Computed values

bare Cu(111), surface Cu atom (bonded to 9 Cu, and to Cl and Si of the adsorbate; 0.1 Å above the adsorbate-free surface's top heavy atom) beside reacted SiMe2Cl2 (split into C2H6ClSi (on Cu) and Cl (on Cu)), coverage 1.14 per nm² by r2SCAN on r2SCAN+rVV10 geometries (remark: other products may be lower) -> net Bader charge of the copper atom in the ground state 0.10 e, q_Bader(Cu) with the core hole (hole charge included) 0.61 e